compound & system & functional & remark & Ec − ε(+/0) [eV] & ε(+/0) − Ev [eV] \\
\hline
self-trapped holes (a peroxide at charge +2) in amorphous InGaZnO4 (cooled at 270 K/ps) & on atoms within a few Å of an O site at the top of the valence band, originally bonded to Zn at 1.84 Å, Ga at 1.89 Å, Zn at 1.92 Å & r2SCAN meta-GGA & a learned potential made the glass; not checked against measurements, and a related check on crystals missed; a single hole may be bound too weakly; one site in one model & 1.29 & 0.12 \\